{"compound": "GaSi2P", "space_group": "I-42d", "method": "PBEsol", "formation energy [eV per atom]": 0.0}